First-principles data

## hydroxylated wurtzite ZnO(0001) (5.6 bridging OH nm⁻²), reaction OH* + EtSH → SEt* + H2O (surface group's replacement), A = 1.08 nm² per surface cell
r2SCAN+rVV10 results
remark: the polar slab has an unscreened field; the product isn't quite the equation's
length of the new Zn-S bond in the product: 2.44 Å
length of the new H-O bond in the product: 0.96 Å